GGA-PBEsol predicts that the (001) gamma-CuTi surface (5.8 Å thick film) has a D(E) averaged from about 0.2 eV below to about 0.2 eV above E$_{F}$ of 2.279 states/eV per atom.